Computed values

At the r²SCAN level, a neutral Cl vacancy in Sb3O4Cl (P2/c) (32-atom cell) shows a net spin moment of the cell of 1 μB.

According to LDA, a substitutional Zr impurity at the Hg site (Zr(Hg)) in zinc-blende HgTe (1 in every 16 substituted) (remark: doubtful: the moment doesn't fit the electron count, so bands are partly filled on this k-mesh) has a net spin moment of the cell of 0.997 μB and a largest spin moment on one atom of 0.452 μB.

At the BEEF-vdW level, a neutral missing O atom (V(O)) (next to 2 Mn and 1 Pd) in monoclinic MnPdO4 (P21/c) (36-atom simulation cell) shows a net spin moment of the cell of 0.000 μB and a largest spin moment on one atom of 2.964 μB.

According to r²SCAN+rVV10, a substitutional Si impurity at the W site (Si(W)) (site 2 of 2) in monoclinic WO3 (P21/c) (1 in every 8 substituted) has a net spin moment of the cell of 2 μB and a largest spin moment on one atom of 0.702 μB.

According to r²SCAN, a substitutional As impurity at the P site (As(P)) in orthorhombic KH2CoPO5 (Pmn21) (1 in every 4 substituted) has a net spin moment of the cell of 12 μB and a largest spin moment on one atom of 2.652 μB.

According to optB88-vdW, a substitutional B impurity at the C site (B(C)) in tetragonal TiSiC2 (P-4m2) (1 in every 16 substituted) has a net spin moment of the cell of 1 μB and a largest spin moment on one atom of 0.247 μB.

According to r²SCAN, Re substituting for Si in Lu2Si2O7 (C2/m) (1 in 6) has a net spin moment of the cell of 1 μB.

At the mBJ level, a substitutional Mg impurity at the Si site (Mg(Si)) in zircon-type HfSiO4 (1 in every 6 substituted) shows a net spin moment of the cell of 2 μB and a largest spin moment on one atom of 0.427 μB.

At the WC level, a neutral N vacancy (next to 1 B) in Ga2BN3 (Imm2) (30-atom cell) shows a net spin moment of the cell of 0.994 μB and a largest spin moment on one atom of 0.269 μB.

At the LDA level, Pt substituting for Al in AgAlS2 (P3m1) (1 in 9) (remark: doubtful) shows a net spin moment of the cell of 0.002 μB and a largest spin moment on one atom of 0.001 μB.

According to GGA-PBEsol, a substitutional Pt impurity at the Li site (Pt(Li)) in tetragonal FrLiPo (P4/nmm) (1 in every 8 substituted) (remark: doubtful: the moment doesn't fit the electron count, so bands are partly filled on this k-mesh) has a net spin moment of the cell of 0.850 μB and a largest spin moment on one atom of 0.323 μB.

According to r²SCAN+rVV10, La substituting for Ti in rutile TiO2 (P42/mnm) (25% La) has a net spin moment of the cell of 1 μB and a largest spin moment on one atom of 0.747 μB.